wurtzite AlN, Zr incorporated on the Al sublattice adjacent to a N vacancy, charge +1, spin 1/2, about Cs symmetry, nucleus: Al with 3 N at 1.86 to 1.90 Å, 2.91 Å from the atom with the most spin | HSE06 | e²qQ/h of ²⁷Al: 11.8 MHz | quadrupolar asymmetry parameter ηQ: 0.23 | net unpaired spin inside the atomic Voronoi polyhedron: 0.144 electrons | integrated s spin density inside the atomic PAW sphere: 0.012 electrons | p-orbital spin population in the atom's PAW sphere: 0.033 electrons | d-orbital spin population in the atom's PAW sphere: 0.006 electrons